{"formula": "In0.1875Al0.375Ga0.4375As/GaAsSb (43.75% Sb) heterostructure, strained to GaAs (001)", "xc": "HSE06 + SOC", "electron barrier from In0.1875Al0.375Ga0.4375As into GaAs0.5625Sb0.4375 [eV]": -0.00660, "hole barrier from In0.1875Al0.375Ga0.4375As into GaAs0.5625Sb0.4375 [eV]": -0.728, "computed band gap Eg of In0.1875Al0.375Ga0.4375As [eV]": 1.60, "computed band gap Eg of GaAs0.5625Sb0.4375 [eV]": 0.866}
{"formula": "AlAsP (37.5% P)/GaP heterostructure, strained to GaP (110)", "xc": "HSE06 + SOC", "electron barrier from AlAs0.625P0.375 into GaP [eV]": 0.649, "hole barrier from AlAs0.625P0.375 into GaP [eV]": -0.0469, "computed band gap Eg of AlAs0.625P0.375 [eV]": 1.62, "computed band gap Eg of GaP [eV]": 2.22}
{"formula": "AlAsSb (18.75% Sb)/InAlAs (56.25% In) heterostructure, strained to InP (001)", "xc": "HSE06 + SOC", "electron barrier from AlAs0.8125Sb0.1875 into In0.5625Al0.4375As [eV]": -0.223, "hole barrier from AlAs0.8125Sb0.1875 into In0.5625Al0.4375As [eV]": 0.0247, "computed band gap Eg of AlAs0.8125Sb0.1875 [eV]": 1.49, "computed band gap Eg of In0.5625Al0.4375As [eV]": 1.29}
{"formula": "AlAs/InAlAs (31.25% In) heterostructure, strained to Al0.6875Ga0.3125As (001)", "xc": "HSE06 + SOC", "electron barrier from AlAs into In0.3125Al0.6875As [eV]": 0.0937, "hole barrier from AlAs into In0.3125Al0.6875As [eV]": -0.311, "computed band gap Eg of AlAs [eV]": 1.99, "computed band gap Eg of In0.3125Al0.6875As [eV]": 1.77}